Computed values

formula & symmetry & case & theory & remark & result \\
\hline
quartz (silicon(IV) oxide) & P3221 & As_O, charge state +1 & r²SCAN & such values missed their lab check; the ground state's spin is unsure & initial-state O 1s BE shift vs. pristine bulk (one atom, 3.1 Å from defect center) 1.18 eV; initial-state O 1s BE shift vs. pristine bulk (one atom, 3.2 Å from defect center) 1.17 eV; initial-state O 1s ΔBE referenced to the defect-free host (1 atom, distance to defect center 3.3 Å, algebraic minimum over 2 nonequivalent sites at that distance) 0.99 eV; O 1s BE shift vs. defect-free bulk in the initial-state approximation (single atom 3.3 Å from the defect centre, higher-valued of 2 environments at this distance) 1.06 eV; initial-state O 1s BE shift vs. pristine bulk (one atom, 3.5 Å from defect center) 1.06 eV \\
alpha-aluminum(III) oxide & R-3c & (C_Al–Zn_Al) defect complex, charge state 0 & r²SCAN & such values missed their lab check & initial-state O 1s BE shift vs. pristine bulk (one atom, 0.9 Å from defect center) 2.31 eV; initial-state O 1s BE shift vs. pristine bulk (one atom, 1.9 Å from defect center) 2.49 eV; initial-state O 1s BE shift vs. pristine bulk (one atom, 2.0 Å from defect center) -0.31 eV; initial-state O 1s BE shift vs. pristine bulk (one atom, 2.2 Å from defect center) -0.07 eV; initial-state O 1s ΔBE referenced to the defect-free host (1 atom, distance to defect center 2.7 Å, algebraic minimum over 2 nonequivalent sites at that distance) -0.17 eV; O 1s BE shift vs. defect-free bulk in the initial-state approximation (single atom 2.7 Å from the defect centre, higher-valued of 2 environments at this distance) 2.63 eV \\
bixbyite diindium trioxide & - & (O_i–O_i) defect complex, charge state -2 & r²SCAN & such values missed their lab check & initial-state O 1s BE shift vs. pristine bulk (one atom, 1.5 Å from defect center) -0.85 eV; initial-state O 1s BE shift vs. pristine bulk (one atom, 1.8 Å from defect center) 0.97 eV; initial-state O 1s BE shift vs. pristine bulk (one atom, 2.2 Å from defect center) -1.06 eV; initial-state O 1s ΔBE referenced to the defect-free host (1 atom, distance to defect center 2.4 Å, algebraic minimum over 2 nonequivalent sites at that distance) -2.08 eV; O 1s BE shift vs. defect-free bulk in the initial-state approximation (single atom 2.4 Å from the defect centre, higher-valued of 2 environments at this distance) 0.54 eV; initial-state O 1s BE shift vs. pristine bulk (one atom, 3.3 Å from defect center) -1.24 eV \\
monoclinic HfO2 & P21/c & interstitial H next to interstitial N, charge 0 & r²SCAN & such values missed their lab check & initial-state O 1s BE shift vs. pristine bulk (one atom, 1.7 Å from defect center) 2.12 eV; initial-state O 1s ΔBE referenced to the defect-free host (1 atom, distance to defect center 2.3 Å, algebraic minimum over 2 nonequivalent sites at that distance) -0.21 eV; O 1s BE shift vs. defect-free bulk in the initial-state approximation (single atom 2.3 Å from the defect centre, higher-valued of 2 environments at this distance) 0.07 eV; initial-state O 1s BE shift vs. pristine bulk (one atom, 2.5 Å from defect center) -0.03 eV; initial-state O 1s BE shift vs. pristine bulk (one atom, 2.6 Å from defect center) 0.07 eV; initial-state O 1s ΔBE referenced to the defect-free host (1 atom, distance to defect center 2.8 Å, algebraic minimum over 2 nonequivalent sites at that distance) -0.08 eV \\
monoclinic HfZrO4 (hafnium zirconate) & Pc & (C_O–Si_Hf) defect complex, -2 charge state, polar o-phase, Hf and Zr ordered on alternate (001) planes, O site with O–Hf = 2.13–2.25 Å (×2) and O–Zr = 2.13–2.26 Å (×2) & r²SCAN & such values missed their lab check & initial-state O 1s BE shift vs. pristine bulk (one atom, 3.1 Å from defect center) -0.34 eV; initial-state O 1s BE shift vs. pristine bulk (one atom, 3.2 Å from defect center) -0.26 eV; initial-state O 1s BE shift vs. pristine bulk (one atom, 3.4 Å from defect center) -0.21 eV; initial-state O 1s BE shift vs. pristine bulk (one atom, 3.6 Å from defect center) -0.43 eV; initial-state O 1s BE shift vs. pristine bulk (one atom, 3.9 Å from defect center) -0.19 eV \\
cubic yttrium sesquioxide & Ia-3 & (O_i–O_i) defect complex, charge state 0 & r²SCAN & such values missed their lab check & initial-state O 1s BE shift vs. pristine bulk (one atom, 1.5 Å from defect center) 2.33 eV; initial-state O 1s ΔBE referenced to the defect-free host (1 atom, distance to defect center 1.6 Å, algebraic minimum over 2 nonequivalent sites at that distance) 2.42 eV; O 1s BE shift vs. defect-free bulk in the initial-state approximation (single atom 1.6 Å from the defect centre, higher-valued of 2 environments at this distance) 2.59 eV; initial-state O 1s BE shift vs. pristine bulk (one atom, 2.2 Å from defect center) -0.22 eV; initial-state O 1s BE shift vs. pristine bulk (one atom, 2.3 Å from defect center) 2.49 eV; initial-state O 1s BE shift vs. pristine bulk (one atom, 3.2 Å from defect center) -0.13 eV \\
monoclinic zirconium(IV) oxide & P21/c & (C_O–C_O) defect complex, net charge -2, at one O lattice position having 4 Zr atoms 2.15 to 2.27 Å away and another having 3 Zr atoms 2.05 to 2.16 Å away & r²SCAN & such values missed their lab check & initial-state O 1s ΔBE referenced to the defect-free host (1 atom, distance to defect center 3.4 Å, algebraic minimum over 2 nonequivalent sites at that distance) -0.34 eV; O 1s BE shift vs. defect-free bulk in the initial-state approximation (single atom 3.4 Å from the defect centre, higher-valued of 2 environments at this distance) -0.22 eV; initial-state O 1s BE shift vs. pristine bulk (one atom, 3.6 Å from defect center) -0.34 eV; initial-state O 1s BE shift vs. pristine bulk (one atom, 4.6 Å from defect center) -0.49 eV; initial-state O 1s BE shift vs. pristine bulk (one atom, 5.2 Å from defect center) -0.65 eV; initial-state O 1s BE shift vs. pristine bulk (one atom, 5.3 Å from defect center) -0.55 eV \\
periclase (magnesium monoxide) & - & B_Mg, charge state -1 & r²SCAN & such values missed their lab check & initial-state O 1s BE shift vs. pristine bulk (one atom, 1.4 Å from defect center) 1.89 eV; initial-state O 1s core-level binding-energy shift relative to the perfect crystal, averaged over 4 atoms 2.4 Å from the defect center -1.08 eV; initial-state O 1s BE shift vs. pristine bulk (one atom, 3.0 Å from defect center) -1.37 eV; initial-state O 1s BE shift vs. pristine bulk (one atom, 3.3 Å from defect center) -0.19 eV \\
β-Ga2O3 & C2/m & interstitial O next to interstitial O, charge +2, on the O site with 3 Ga at 1.84 to 1.94 Å & r²SCAN & such values missed their lab check & initial-state O 1s core-level binding-energy shift relative to the perfect crystal, averaged over 2 atoms 2.9 Å from the defect center 0.83 eV; initial-state O 1s BE shift vs. pristine bulk (one atom, 3.3 Å from defect center) 0.69 eV; initial-state O 1s ΔBE referenced to the defect-free host (1 atom, distance to defect center 3.4 Å, algebraic minimum over 2 nonequivalent sites at that distance) 0.71 eV; O 1s BE shift vs. defect-free bulk in the initial-state approximation (single atom 3.4 Å from the defect centre, higher-valued of 2 environments at this distance) 1.05 eV \\
zircon-type hafnium(IV) silicate & - & (V_Hf–V_O) defect complex, charge state -2 & r²SCAN & such values missed their lab check & initial-state O 1s BE shift vs. pristine bulk (one atom, 3.5 Å from defect center) 0.13 eV; initial-state O 1s BE shift vs. pristine bulk (one atom, 5.1 Å from defect center) 0.77 eV \\
InGaZnO4 & P2/m & Re on Ga's site, Ga and Zn ordered in rows, charge +4 & r²SCAN & such values missed their lab check & initial-state O 1s core-level binding energy shift relative to pristine bulk for an atom 1.8 Å from the defect center (3rd highest value among 3 inequivalent site types at that distance) 3.41 eV; ΔEB(O 1s) relative to the perfect crystal (initial state, mean of 2 atoms 1.8 Å from the defect centre, 2nd highest value among 3 kinds of site there) 3.76 eV; initial-state O 1s ΔBE referenced to the defect-free host (1 atom, distance to defect center 1.8 Å, algebraic maximum over 3 nonequivalent sites at that distance) 3.98 eV; initial-state O 1s BE shift vs. pristine bulk (one atom, 2.1 Å from defect center) 2.49 eV; initial-state O 1s BE shift vs. pristine bulk (one atom, 3.7 Å from defect center) 1.26 eV \\
rutile TiO2 & P42/mnm & Zn on Ti's site, charge 0 & r²SCAN & such values missed their lab check & initial-state O 1s BE shift vs. pristine bulk (one atom, 3.5 Å from defect center) -0.08 eV; initial-state O 1s BE shift vs. pristine bulk (one atom, 3.6 Å from defect center) 0.25 eV; initial-state O 1s BE shift vs. pristine bulk (one atom, 4.3 Å from defect center) 2.29 eV; initial-state O 1s BE shift vs. pristine bulk (one atom, 4.7 Å from defect center) 0.19 eV \\
alpha-tin(II) oxide & P4/nmm & (V_O–V_Sn) defect complex, charge state 0 & r²SCAN & such values missed their lab check & initial-state O 1s ΔBE referenced to the defect-free host (1 atom, distance to defect center 2.4 Å, algebraic minimum over 2 nonequivalent sites at that distance) -0.40 eV; O 1s BE shift vs. defect-free bulk in the initial-state approximation (single atom 2.4 Å from the defect centre, higher-valued of 2 environments at this distance) -0.34 eV; initial-state O 1s ΔBE referenced to the defect-free host (1 atom, distance to defect center 3.1 Å, algebraic minimum over 2 nonequivalent sites at that distance) -0.54 eV; initial-state ΔEB(O 1s) w.r.t. perfect crystal (avg. of 2 atoms at r = 3.1 Å from defect center, higher-valued of 2 site types at this r) 0.04 eV; initial-state O 1s BE shift vs. pristine bulk (one atom, 4.8 Å from defect center) 0.24 eV; initial-state O 1s BE shift vs. pristine bulk (one atom, 5.1 Å from defect center) -0.21 eV \\
wurtzite zinc monoxide & P63mc & Zn_i, charge state +2 & r²SCAN & such values missed their lab check & initial-state O 1s core-level binding-energy shift relative to the perfect crystal, averaged over 3 atoms 2.0 Å from the defect center 1.31 eV; initial-state O 1s core-level binding-energy shift relative to the perfect crystal, averaged over 3 atoms 2.3 Å from the defect center 1.26 eV \\